Mn2Sb (P4/nmm), (100) surface, 9.7 Å film | PET-OMat-S (machine-learned potential) (remark: not the ground state) | surface energy per unit area: 1.07 J m⁻²
NiCuAl (#44), (100)-oriented surface, 9.7-Å-thick slab | DFT (PBE) | surface energy per unit area: 1.81 J m⁻²
Cd2ZnTe3 (#44), (100)-oriented surface, 4.5-Å-thick slab | SevenNet-0 (machine-learned potential) | surface energy per unit area: 0.13 J m⁻²
HfZrO4 (I41/a), (110) surface, 7.2 Å film | DFT-LDA (remark: doubtful: it includes the strain energy of another functional's geometry) | surface energy per unit area: 1.41 J m⁻²
In2PBi (R3m), (11-20) surface, 4.4 Å film | DFT (PBEsol) | surface energy per unit area: 0.32 J m⁻²
ReGe2 (C2/m), (100) surface, 4.0 Å film | r2SCAN meta-GGA | surface energy per unit area: 1.73 J m⁻²
Ge3Si2C (#44), (100)-oriented surface, 3.6-Å-thick slab | DFT (PBEsol) | surface energy per unit area: 0.87 J m⁻²
LaCuSb2 (P4/nmm), (100) surface, 8.8 Å film | PET-OMAD-S (machine-learned potential) | surface energy per unit area: 0.71 J m⁻²